DFT results

crystal, symmetry, theory, remark, E_f [eV/atom]
Au3In, Pm-3m, DFT-HSE06, doubtful: it includes the strain energy of another functional's geometry, -0.13